compound  space group  method  result
Ga2 S4 Te1  I4/m  r2SCAN+rVV10  bulk over shear modulus 1.09; longitudinal sound speed 3.95 km/s; transverse sound speed 2.54 km/s; mean sound speed 2.79 km/s; Debye temperature 292 K; minimum lattice thermal conductivity 0.62 W/(m K)
Al3 Os1 U2  P6₃/mmc  r²SCAN  field gradient Vzz (Al) -1.81 ×10²¹ V/m²; field gradient's asymmetry (Al) 0.02; quadrupole coupling size (Al) 6.40 MHz; highest NQR line (Al) 1.92 MHz